## bulk t-PbTiO3 (P4mm), at -2% biaxial strain in its (001) plane
PBEsol on r2SCAN+rVV10 geometries results
remark: not checked against measurements
optical permittivity normal to (001): 6.44

## bulk t-BaTiO3 (P4mm), at -2% biaxial strain in its (001) plane
PBEsol on r2SCAN+rVV10 geometries results
remark: not checked against measurements
optical permittivity normal to (001): 5.27